First-principles data

According to the study of adsorption in the RPA (on RPBE's orbitals and structures), the (111) surface of L12 ZrPt3 (space group Pm-3m) has an energy of CO on one atom less that at its best other site, in the RPA of -0.04 eV and an energy of H on one atom less that at its best other site, in the RPA of 0.23 eV.

According to r²SCAN+rVV10, Ba4BiAsO (space group I4mm) has a shear modulus of 20 GPa and a Young's modulus of 51 GPa.

According to r²SCAN+rVV10, against HSE06's band edges, vanadium incorporated on the Ge sublattice in chalcopyrite MgGeSb2 has a defect's acceptor level, above the valence-band top of 0.25 eV and a defect's deepest level, from the nearer band edge of 0.25 eV.

According to r2SCAN, MnCo7 (space group Im-3m) has a density of 8.60 g/cm³, an energy above competing phases of -8 meV/atom, a cohesive energy of 4.61 eV/atom and a states at Fermi level of 0.72 per eV per atom.